| compound | case | method | remark | ¹¹⁵In quadrupolar coupling constant C_Q [MHz] |
|---|---|---|---|---|
| InGaZnO<sub>4</sub> (amorphous) | In atom (bonded to 5 O; 3.88 Å from the defect) at an O vacancy holding one H (charge +1; as H on metal; the missing O was bonded to 2 In and 1 Zn; nearest metals In at 2.0 Å, In at 2.2 Å, Zn at 2.6 Å, Ga at 3.4 Å and Ga at 3.6 Å) | LAK on r²SCAN geometries | such values missed their lab check, which had only other elements; a learned potential made the glass; includes a lasting rearrangement of the glass | 194 |